DFT results

Crystal, Space group, Case, Theory, Result
Fe3Al2Si, P-3m1, "substitutional In on the Si site, site fraction 1/9", LDA, density of states N(E) averaged over approximately EF ± 0.4 eV 0.870 states/eV per atom; spin polarisation of the electronic states near the Fermi level -31.33 %; total magnetic moment per cell 10.98 μB; maximum atom-resolved spin moment 0.852 μB
Zr5GaSn3, P63/mcm, "substitutional Al on the Sn site, site fraction 1/12", LDA, density of states N(E) averaged over approximately EF ± 0.4 eV 0.677 states/eV per atom
Pt3Cu2, P4/m, "neutral Pt vacancy (next to 6 Cu and 6 Pt), supercell of 30 atoms", TM, density of states N(E) averaged over approximately EF ± 0.4 eV 0.908 states/eV per atom
ordered Hf0.2Ti0.8C, I4/m, "substitutional Sc on the Ti site, site fraction 1/12", r2SCAN+SOC, density of states N(E) averaged over approximately EF ± 0.4 eV 0.155 states/eV per atom
Zr4N3, P-1, -, r2SCAN+SOC, density of states N(E) averaged over approximately EF ± 0.4 eV 0.366 states/eV per atom
AgAl7, Fm-3m, -, HSE06, density of states N(E) averaged over approximately EF ± 0.4 eV 0.310 states/eV per atom
YZrSe3, P-1, "neutral Zr vacancy, supercell of 30 atoms", PBEsol, density of states N(E) averaged over approximately EF ± 0.4 eV 0.298 states/eV per atom
ordered Hf0.75Zr0.25N, P-6m2, -, AM05, density of states N(E) averaged over approximately EF ± 0.4 eV 0.245 states/eV per atom
Ge2BiInTe5, P3m1, -, LDA, density of states N(E) averaged over approximately EF ± 0.4 eV 0.310 states/eV per atom
Ta3W3Mo, R3m, "neutral Ta vacancy (next to 2 Ta and 6 W), supercell of 28 atoms", optB88-vdW, density of states N(E) averaged over approximately EF ± 0.4 eV 0.687 states/eV per atom
Ti3RuPd4, P4/mmm, "Pt substituting for Pd (next to 8 Pd, 1 Ru and 5 Ti), 1 in 16", HSE06, density of states N(E) averaged over approximately EF ± 0.4 eV 0.339 states/eV per atom
ZrNbFeCo3, R3m, -, PBEsol, density of states N(E) averaged over approximately EF ± 0.4 eV 1.249 states/eV per atom; spin polarisation of the electronic states near the Fermi level -10.77 %; mixing enthalpy with respect to F-43m ZrNbCo4 and F-43m ZrNbFe4 -6.431 meV/atom
BaHf4S8, R-3m, "neutral S vacancy (site 1 of 2), supercell of 26 atoms", PBEsol, density of states N(E) averaged over approximately EF ± 0.4 eV 0.445 states/eV per atom
Ca2MgGa3Al4, P-4m2, -, HSE06, density of states N(E) averaged over approximately EF ± 0.4 eV 0.220 states/eV per atom
VSnO2, R-3m, -, rMGGAC, density of states N(E) averaged over approximately EF ± 0.4 eV 0.238 states/eV per atom; spin polarisation of the electronic states near the Fermi level 62.56 %; maximum atom-resolved spin moment 1.867 μB
Sn2Si9C, P3m1, "Ga substituting for Si (site 6 of 9), 1 in 27", HSE06, density of states N(E) averaged over approximately EF ± 0.4 eV 0.059 states/eV per atom